Q: What does r²SCAN+rVV10 give for the etch step (*C)2(*CH)CH + H2O(g) → (*C)2(*CH)C(OH) + H2(g) (H2O replacing H) on diamond(100)-(2×1), with one H on each dimer atom (1.01 nm² cell) (remark: not checked against measurements)?
A: The pre-reaction adsorption energy (negative = favorable) is -0.13 eV, the reaction energy from separated reactants to separated products is 0.78 eV, the reaction energy before product desorption (relative to isolated reactants) is 0.72 eV and the desorption energy of the gas-phase product is 0.06 eV.

Task: estimate the ωB97M-V//ωB97X-D3(BJ) (ωB97X-V for some structures) result for an intermediate species in the vapor-phase ligand exchange of WO(CH3)2F2 with Al(CH3)3 producing WO(CH3)3F and Al(CH3)2F (in the singlet state, with the new bonds and those yet to be cleaved) (remark: not checked against measurements).
Answer: H_rel (298 K, separated reactants as zero) -100.2 kJ/mol

Task: estimate the BEEF-vdW on rev-vdW-DF2 geometries result for an ordered monolayer of the thiol C11H24OS (R-SH → RS* + H*, R = 11-hydroxyundecyl, H* on a surface anion) on unmodified ZrO2(-111) in the monoclinic phase (surface density 4.51 molecules per nm², 2 in each cell) (remark: not checked against measurements; protons moved, so the layer isn't quite the equation's product).
Answer: ΔE_rxn per molecule (vs uncoated surface + gas, negative if favourable) -1.32 eV

Task: estimate the LC-ωPBE-D3(BJ)/SMD//B3LYP-D4 with no outer waters result for the aqueous conversion of [TeO2(H3SiO4)(OH)3]²⁻ (octahedral, singlet, ligand bound by 1 O, protonated at O ×3) to [TeO(H2SiO4)(OH)4]²⁻ (octahedral, singlet, ligand bound by 1 O, protonated at O ×2) (balanced by liquid water; ligand, in any protonation state: silicate) (remark: not checked against measurements).
Answer: Gibbs energy change under standard-state conditions at 25 °C 4.4 kJ/mol

Q: What does HSE06 give for interstitial H near the interfaces of HfO2 over SiO2 on Si(110) (6.5 Å deep in the Si from interface 1, upper Si(110) surface facing SiO2, bonds to 2 Si at charge +1 vs. 1 Si at charge -1) (remark: one site in one model)?
A: The total spin magnetization in charge state 0 is 1 Bohr magnetons, the closest-neighbor bond length of the H atom, to Si, charge state 0 is 1.611 Å, the IAO charge on the hydrogen atom (q = 0) is -0.11 e and the highest Hirshfeld atomic spin density, on Si, q = 0 is 0.20 Bohr magnetons.

Q: What does r²SCAN on HSE06 geometries give for a nearest-neighbor F_{i}–Se_{Si} pair in Si (spin-1/2 center with charge 0, near-Cs symmetry) (remark: probably depends on the cell's size; sensitive to the k-mesh)?
A: The summed spin population Σρ(F) is 0.02 electrons, the summed spin population Σρ(Se) is 0.03 electrons and the summed spin population Σρ(Si) is 0.95 electrons.

Q: What does RPBE on rescaled rev-vdW-DF2 geometries give for substitutional Sc at the Si site 4.2 Å below the Si-terminated (011) surface of MnP-type RhSi (cell edges b₀ < a₀ < c₀) (remark: the same calculation in rev-vdW-DF2 missed its lab check on pure metals)?
A: The substitution energy of Sc for Si relative to bulk Sc and bulk Si is 1.06 eV.

Q: What does r²SCAN on r²SCAN+rVV10 geometries give for a Ti atom (in C2H8NOTi; bonded to O and N, and to 2 O of the surface) of the adsorbed product of the step (O)2Ti(NMe2)2* + H2O → (O)2Ti(NMe2)(OH)* + HNMe2 (earlier: Ti(NMe2)4 binds at O-H and loses NMe2 as HNMe2, then the grafted group loses NMe2 as HNMe2 to another O-H) on hydroxylated (001) surface of anatase TiO2 with 4.7 terminal OH groups per nm² (0.78 nm⁻² coverage) (remark: the real surface's full reconstruction is left out; one NMe2 had taken a further hydrogen beforehand, which the equation doesn't show; the product may have lower forms; less sure, as electrons probably drifted into a level that the hole pulls down)?
A: The QTAIM charge of Ti in the presence of the core hole, including the hole's charge is 2.00 e and the extra electrons in the adsorbate's Bader volumes with the core hole relative to the ground state (overestimate of charge transfer) is 0.74.